Simulation summary

HSE06 predicts that Ba$_3$Mg$_5$ZnSb$_6$ (P31m) (remark: doubtful: it includes the strain energy of another functional's geometry) has an energy of mixing from BaZn2Sb2 and BaMg2Sb2 in the P-3m1 structure of 3.412 meV/atom.